{"formula": "In dangling bond (backed by two P and one O) with Si in place of the In near the interface of Al2O3 on In-terminated InP(001)", "case": "0.3 Å into the InP from interface 2, the lower cation-terminated (001) face of InP against Al2O3", "xc": "HISS", "remark": "one site in one model; a metastable level in HSE06; a nearby site is lower; a lower state of another sort isn't counted; the same calculation in HSE06 missed its lab check", "(0/-1) charge transition level above the VBM of InP [eV]": 1.49}